Calculated properties

r2SCAN, of the electrons alone gives TlKTe2 in I4/mcm a birefringence Δn of 0.767 and a refractive index (RI) of 3.191.